First-principles data

* Ga4Mo [Immm, No. 71], at 2 GPa: DFT (LDA) (remark: doubtful) DOS near E_F (about ±0.2 eV) 0.251 states/eV per atom
* BaIn4Si3 [P4/mmm, No. 123], +2.4% uniaxial strain parallel to [100]: DFT-PBE DOS near E_F (about ±0.2 eV) 0.487 states/eV per atom, strain energy 0.638 meV/atom, uniaxial tensile stress (negative in compression) 0.264 GPa
* AgBGe [P63/mmc]: DFT-PBEsol DOS near E_F (about ±0.2 eV) 0.155 states/eV per atom
* In2Ti [I4/mmm, No. 139]: WC (remark: doubtful) DOS near E_F (about ±0.2 eV) 0.531 states/eV per atom
* GaNi2Sb [Pmn21, No. 31], under uniaxial strain of +2.4% in the [001] direction, other dimensions fixed: DFT-PBE DOS near E_F (about ±0.2 eV) 0.341 states/eV per atom
* AgMo [Cmmm, No. 65], (010) biaxial strain, ε_∥ = +2.4%, ε_⊥ = 0: WC DOS near E_F (about ±0.2 eV) 0.728 states/eV per atom, average electron speed at the Fermi level 5.327 10⁵ m/s
* Al3NiPt [P3m1, No. 156]: optB88-vdW DOS near E_F (about ±0.2 eV) 0.208 states/eV per atom
* B2 AlCo [Pm-3m]: vdW-DF-cx DOS near E_F (about ±0.2 eV) 0.524 states/eV per atom, average electron speed at the Fermi level 2.991 10⁵ m/s, modulus of rigidity (Hill average) 111.6 GPa, E_Hill 277.7 GPa, elastic constant C11 278.5 GPa, elastic constant C12 131.8 GPa [experiment: Young's modulus 294 GPa (B2)]